Calculated properties

monoclinic Mg₆GaSn₅ intermetallic (No. 10); r²SCAN; bulk modulus: 51 GPa
tetragonal Mg₂Na₂SbP (No. 99); r²SCAN; formation energy: -0.68 eV/atom
ScRh3Al2 (P-3m1); r²SCAN; states at the Fermi level: 0.17 per eV per atom
orthorhombic Ca₃Ag₄In₄ intermetallic (No. 71); r²SCAN; states at the Fermi level: 0.44 per eV per atom
tetragonal RuCu₂EuSr₂O₈ (No. 123); r²SCAN; calculated band gap: 0.00 eV
Y3Ni4Sn2Si2 (Immm); r²SCAN; calculated band gap with spin-orbit coupling: 0.00 eV
V3AlH3 (Pm-3n); r²SCAN; volume: 8.9 Å³/atom
orthorhombic ZrTaIr₂ intermetallic (No. 38); r²SCAN; unscreened plasma energy of free electrons: 4.34 eV; least unscreened plasma energy over polarisations: 2.95 eV; lowest plasmon: 14.15 eV; sunlight absorbed by an opaque piece: 45 %; daylight through a 10 nm film: 19 %; width of hyperbolic range: 0.00 eV